First-principles data

compound & system & method & remark & result \\
\hline
clean Mo(110) & band of the antisymmetric stretch of H bonded to B and Mo (mixed with the symmetric stretch of H bonded to B and Mo; one mode per cell) at the reacting site after the step BH3 → BH2* + H*, 1.1 nm² per periodic cell & PBEsol & not checked against measurements; the product may have lower forms & infrared intensity (per cell, field normal to the surface) 2.3 km/mol \\
clean Ru(0001) & band of the antisymmetric Ru-O stretch of O bonded to C and three Ru (mixed with the skeletal bend at Ru bonded to O and 9 Ru; 2 modes per cell) at the reacting site before the step OMe* → H2C=O* + H* (earlier: OMe is adsorbed alone), 1.0 nm² per periodic cell & PBEsol & not checked against measurements & infrared intensity (per cell, field normal to the surface) 0.2 km/mol \\
clean Rh(111) & band of the rock of CH3 bonded to Al and Rh (the higher in wavenumber of 2 such; one mode per cell) at the reacting site before the step Cl* + AlMe2* → AlMe2Cl (earlier: AlMe2Cl monomer dissociates at its bond to Cl), 1.0 nm² per periodic cell & PBEsol & not checked against measurements & infrared intensity (per cell, field normal to the surface) 0.0 km/mol \\
OH–Si(111) with one OH on every atop site & band of the bend of OH bonded to Si (5 modes per cell) at the reacting site before the step O-H* + MoO2Cl2 → O-MoO2Cl* + HCl, 1.2 nm² per periodic cell & PBEsol & not checked against measurements; an idealized termination; rough, from few k-points & infrared intensity (per cell, summed over both in-plane directions) 420 km/mol \\